Calculations on a substitutional tungsten impurity at the hafnium site in o-HfO₂ (Pca2₁, no. 29) (charge -3, spin 1/2, about C1 symmetry, nucleus: O with 3 Hf at 2.03 to 2.15 Å, 3.11 Å from the atom with the most spin) with DFT-HSE06 (remark: the electron may be partly the host's own) yield a ¹⁷O isotropic hyperfine coupling constant of -14.1 MHz, a uniaxial hyperfine constant b of the oxygen-17 nucleus (A∥ = a + 2b) of -3.34 MHz, a CQ(¹⁷O) of 1.94 MHz, an EFG asymmetry parameter η of 0.55, an integrated spin magnetization in the atom's Voronoi volume of 0.030 electrons and a s contribution to the site's PAW-sphere spin magnetisation of 0.002 electrons.

With DD-PBE0 on HSE06 geometries, we obtain for an oxygen divacancy in theta-Al₂O₃ (charge -1, spin 1/2, on the O site with 3 Al at a mean 1.83 Å and the O site with 3 Al at a mean 1.79 Å, about C1 symmetry, nucleus: O with 4 Al at 1.79 to 2.07 Å, 2.07 Å from the atom with the most spin) a ¹⁷O isotropic hyperfine coupling constant of -38.4 MHz, a uniaxial hyperfine constant b of the oxygen-17 nucleus (A∥ = a + 2b) of -4.63 MHz, a CQ(¹⁷O) of -1.71 MHz and an integrated spin magnetization in the atom's Voronoi volume of 0.034 electrons.